Computed values

With HISS, we obtain for N_O defect near the interface between amorphous HfO₂ and the amorphous In₃GaZn₂O₈ beneath it (at a depth of 6.4 Å in amorphous In₃GaZn₂O₈ from interface 1) (remark: one site in one model; a metastable level in HSE06; the glass itself may hold the carrier; the same calculation in HSE06 missed its lab check) a trap energy ET − EV for the 0/-1 transition, with respect to the a-In₃GaZn₂O₈ valence band of 2.39 eV. With HISS, we obtain for oxygen vacancy near the a-Al₂O₃/a-In₃GaZn₂O₈ interface (d = 4.2 Å from interface 1 into a-Al₂O₃, local coordination 3 × Al) (remark: one site in one model; one charge is only metastable; the same calculation in HSE06 missed its lab check) a trap energy ET − EV for the +1/0 transition, with respect to the a-In₃GaZn₂O₈ valence band of 4.35 eV.